Q: What does LAK + Boltzmann transport with a constant mean free path give for Ni3Sn4 in C2/m, monoclinic (relaxed using the r2SCAN functional, b the shortest axis and a the longest) (remark: the same calculation in r2SCAN missed its lab check; so anisotropic that a polycrystal's value can lie far from the mean)?
A: The low-field ordinary Hall constant at 295 K, averaged over field directions (positive if hole-like) is 3.55 ×10⁻¹⁰ m³/C.

Task: estimate the PBE0-D3(BJ) result for the gas-phase reaction W(NtBu)2H2 → W(NtBu)2H + H (remark: not checked against measurements).
Answer: BDE_298 330.2 kJ/mol and molar reaction entropy Δ_rS_m at 298 K and 1 bar 124 J/(mol K)

Task: estimate the DD-r²SCAN + one-dimensional multiphonon theory with HSE06 coupling result for an Ag-on-Si substitution (AgSi) in 4H-silicon carbide in P63mc, hexagonal (hexagonal Si site, spin moment 1 μB in charge state -2 and 0 μB in charge state -3, metastable in charge state -3) (remark: such values missed their lab check badly, and real capture can be far faster).
Answer: direct nonradiative multiphonon electron capture cross section at T = 300 K, initial charge state -2 9.4e-21 cm²

Q: What does r²SCAN-D4//ωB97X-D3(BJ) give for the gas-phase ion-pair formation e⁻ + SnF3Cl → SnF3⁺ + Cl⁻ + e⁻ (remark: not checked against measurements)?
A: The reaction threshold energy from thermochemistry at 0 K is 10.12 eV.

Task: estimate the r²SCAN on HSE06 geometries result for a Ti-on-Hf substitution (TiHf) in monoclinic hafnium oxide in P21/c, monoclinic (charge -1, spin 1/2, about C1 symmetry, nucleus: O with 3 Hf at 2.11 to 2.21 Å and 1 Ti at 2.19 Å, 2.19 Å from the atom with the most spin).
Answer: quadrupolar coupling constant χ of oxygen-17 0.68 MHz and integrated spin magnetization in the atom's Voronoi volume 0.016 electrons

Task: estimate the DD-PBE0 result for the N dopant at the O site of amorphous In-Zn-O with cation ratio In:Zn = 1:3 (mean across sites, EF at CBM, reservoirs ½N2 and ½O2) (remark: a learned potential made the glass; not checked against measurements, and a related check on crystals missed).
Answer: charged-state formation energy (q = +1) 5.57 eV and charged-state formation energy (q = -1) 3.68 eV

Task: estimate the HSE06 on r²SCAN geometries result for an H atom (neighbours Zn at 1.60 Å (which has 3 O), Zn at 1.69 Å (3 O); nearest O at 2.65 and 2.76 Å) at an O vacancy holding one H (charge -1; as H on metal; the missing O was bonded to 1 In and 3 Zn; nearest metals In at 1.9 Å, Zn at 1.9 Å, Zn at 2.3 Å, Zn at 2.4 Å and Zn at 3.6 Å) in amorphous In-Zn oxide (In:Zn = 1:2) (remark: such values missed their lab check, which had only other elements; a learned potential made the glass; it may ionize in a larger cell; metals trap two of the electrons, and in HSE06 such forms are almost never as stable as charge +1).
Answer: nuclear quadrupole coupling constant C_Q of ²H 0.059 MHz and electric field gradient asymmetry parameter 0.76

Q: What does transition-state theory on optB88-vdW//r²SCAN+rVV10 give for the reaction NH2* + HCOOH → O2CH* + NH3 on amorphous Si3N4 with 4.3 NH2 and 4.3 NH per nm² (1.16 nm² cell, gas at 10 Pa) (remark: not checked against measurements; its edge-sharing tetrahedra may be unusually reactive; one patch of a glass that a learned potential made; the slab has a lower form)?
A: The kB T² d ln k_des/dT for the gaseous product at 250 °C is 0.20 eV and the log10 of the rate coefficient for desorption of the gaseous product in s⁻¹ at 250 °C is 12.8.

Task: estimate the r²SCAN+rVV10//rev-vdW-DF2 result for the reaction MoO2(CH3C(O)CHC(CH2)O)(acac)* → MoO2(acac)* + CH3C(O)CHC(CH2)O* on Mo(321) (acac: acetylacetonate) (remark: the same calculation in rev-vdW-DF2 missed its lab check; the barrier may be far too high, as the path may not begin at the reactant's lowest pose; an earlier saddle may be higher).
Answer: reaction barrier measured from the adsorbed reactant 0.81 eV

Task: estimate the r²SCAN-D4//ωB97X-D3(BJ) result for the SnFI⁺ + I + 2e⁻ channel in electron ionization of gaseous SnFI2 (remark: not checked against measurements).
Answer: reaction threshold energy from thermochemistry at 0 K 10.23 eV

Task: estimate the r²SCAN+rVV10 result for B2H6 adsorbed on the clean AlN(10-10) surface (undissociated, 1.08 molecules/nm²) (remark: not checked against measurements; at best metastable, as a reacted form is lower in r2SCAN+rVV10).
Answer: adsorption energy E_ads (negative = exothermic) -0.90 eV

Task: estimate the optB88-vdW//PBE0-D3(BJ) result for the gas-phase reaction SiCl3OC(CH3)(CHC(CH3)(O)) → CH3C(O)CHCCH2 + SiCl3OH (remark: the same calculation in ωB97M-V missed its lab check on main-group barriers).
Answer: enthalpy barrier at 298 K for one step 276.3 kJ/mol

Task: estimate the HSE06 result for vacant O site in amorphous In–Ga–Zn oxide (In:Ga:Zn = 1:3:6) (EF = EC, 32 sampled sites capable of trapping electrons) (remark: a learned potential made the glass; not checked against measurements).
Answer: fraction of sites with thermodynamically stable charge state 0 62 % and fraction of sites with thermodynamically stable charge state +2 38 %

Q: What does PBE0-D3(BJ) give for the gas-phase reaction PMe2(OSiMe3) → PMe2 + OSiMe3?
A: The d(P-O) to the leaving ligand in the reactant is 1.647 Å, the summed Wiberg-Mayer bond order to the departing ligand is 0.82, the relaxed force constant of the bond that breaks is 405 N/m, the total Bader charge of the departing ligand in the reactant complex is -0.77 e and the non-ZPE-corrected dissociation energy to fragments in their unrelaxed geometries is 412 kJ/mol.

Q: What does optB88-vdW//rev-vdW-DF2 give for BBB* dissociation to B2* + B* on the Al3Sc(111) surface exposing both Al and Sc (remark: not checked against measurements; the surface itself rearranges; an adsorbed atom has sunk below the surface)?
A: The ΔrE for separately adsorbed species is -0.81 eV.

Task: estimate the transition-state theory on optB88-vdW//r²SCAN+rVV10 result for the reaction O-H* + RuCpEt(CO)2 → O-Ru(C5H5)(CO)2* + C2H6 (RuCpEt(CO)2 = dicarbonyl(cyclopentadienyl)(ethyl)ruthenium) at a full inhibitor layer of bis(dimethylamino)dimethylsilane (bound by SiMe2(NMe2)2 + H* → SiC4H12N* + C2H7N; 0.7 per nm²) on SiOCH, modeled as methylated amorphous SiO2 with 2.8 Si-CH3 and 1.4 OH per nm² (in-plane cell area 1.45 nm², pressure of the gas 10 Pa) (remark: not checked against measurements; an unconfirmed saddle; one patch of a glass that a learned potential made; the separated products may be too high; the slab may have a lower form; with estimated vibrations).
Answer: log10 of net reaction events per site per second at 150 °C, disregarding competing reactions -16.9, log10 of net reaction events per site per second at 250 °C, disregarding competing reactions -13.9 and log10 of net reaction events per site per second at 350 °C, disregarding competing reactions -11.9

Q: What does HSE06 + Boltzmann transport with a constant relaxation time give for Lu4Ni13C4 in Cmmm, orthorhombic (r2SCAN-relaxed structure, c < a < b) (remark: the same calculation in r2SCAN missed its lab check on Hall coefficients for a constant mean free path; a component's sign depends on the scattering that is assumed)?
A: The ordinary RH (B ∥ a, B → 0, 295 K) is 7.13 ×10⁻¹⁰ m³/C, the 295 K ordinary Hall coeff. (low field, B along b, − for electrons, + for holes) is 11.3 ×10⁻¹⁰ m³/C, the weak-field ordinary Hall constant at 295 K for a c-axis field (positive if hole-like) is 1.41 ×10⁻¹⁰ m³/C and the low-field ordinary Hall constant at 295 K, averaged over field directions (positive if hole-like) is 6.61 ×10⁻¹⁰ m³/C.

Task: estimate the r²SCAN + Boltzmann transport with a constant mean free path result for Ni3In2S2 in R-3m, rhombohedral (relaxed using the r2SCAN functional) (remark: not checked against measurements).
Answer: transverse ordinary magnetoresistance Δρ/ρ0 (three-axis mean, B × mean free path = 100 T·nm) 2.8 %, transverse ordinary magnetoresistance Δρ/ρ0 (three-axis mean, B × mean free path = 1000 T·nm) 60 %, longitudinal orbital MR (three-axis average, field × mean free path = 100 T nm) 2.5 % and longitudinal orbital MR (three-axis average, field × mean free path = 1000 T nm) 41 %

Q: What does PW6B95-D3(BJ)//ωB97X-D3(BJ) give for the gas-phase reaction HfCp2Cl2 + SiH3NHSiH3 → Hf(N(SiH3)2)CpCl2 + CpH (second reactant: a molecular model of an imide bridge; surface modeled: silicon nitride) (remark: not checked against measurements)?
A: The H(products) − H(reactants) at 298 K is 57.6 kJ/mol.

Q: What does optB88-vdW//r²SCAN+rVV10 give for an inhibitor layer of acetic acid (bound by AcOH + H* → C2H3O2* + H2) on Si(100)-(2×1), with one H on each dimer atom (1.18 nm² cell) (remark: r2SCAN+rVV10 missed its lab check on layers' densities and losses; this layer may not form)?
A: The coverage-dependent reaction energy per added molecule (0 to 0.8 molecules per nm²) is -0.83 eV, the coverage-dependent reaction energy per added molecule (0.8 to 1.7 molecules per nm²) is -0.91 eV, the coverage-dependent reaction energy per added molecule (1.7 to 2.5 molecules per nm²) is -0.89 eV, the coverage-dependent reaction energy per added molecule (2.5 to 3.4 molecules per nm²) is -0.97 eV, the coverage-dependent reaction energy per added molecule (3.4 to 4.2 molecules per nm²) is -0.85 eV and the coverage-dependent reaction energy per added molecule (4.2 to 5.1 molecules per nm²) is -0.90 eV.

Task: estimate the rev-vdW-DF2 result for CH3F adsorbed on C54-TiSi2(111) with Si termination.
Answer: ZPE change on adsorption 0.02 eV, q_ads (Bader) -0.04 e, work function shift on adsorption at 1 adsorbate per 1.36 nm² -0.18 eV and ω_max of the adsorbate (harmonic) 3027 cm-1

Task: estimate the PBEsol + non-self-consistent spin-orbit coupling on rescaled r²SCAN geometries result for an unsupported 0.68-nm-thick nanosheet with (110) faces, made of molybdenum disilicide in I4/mmm, tetragonal ([1-10] transport, 3 ML slab, 300 K) (remark: not checked against measurements).
Answer: width-normalized ballistic conductance 5.64 G₀/nm, ballistic conductance normalised to cross-sectional area 0.645 ×10¹⁵ S/m², ballistic conductance per unit area normalised by its bulk value 5.33 and fraction of bulk conductivity at the same constant scattering time 4.01

Task: estimate the HSE06 on r²SCAN geometries result for a Zn atom (neighbours O at 1.90, 1.90 and 1.94 Å; nearest metal Zn at 2.97 Å; 2.58 Å from the defect) at an O vacancy (charge +2; the missing O was bonded to 2 Ga and 1 Zn; nearest metals Zn at 2.6 Å, Ga at 2.9 Å, Ga at 3.0 Å, Ga at 3.1 Å and Ga at 3.2 Å) in amorphous Ga-Zn oxide (Ga:Zn = 2:1) (remark: such values missed their lab check; a learned potential made the glass).
Answer: QCC C_Q for Zn-67 47.3 MHz and electric field gradient asymmetry parameter 0.10

Q: What does rev-vdW-DF2 give for the reaction Co(acac)2* + O* → Co(CH3C(O)CHC(CH2)O)(acac)* + OH* on Co(0001) (acac: acetylacetonate) (remark: the barrier may be too low, as DFT didn't follow the whole path)?
A: The breaking C-H bond distance at the TS is 1.45 Å, the H···O distance in the TS geometry (bond making) is 1.16 Å, the absolute value of the transition-state imaginary frequency, frozen slab is 1068 cm-1, the net Bader charge of the adsorbate at the transition state is -1.97 e and the ZPE(TS) − ZPE(reactant state) is -0.14 eV.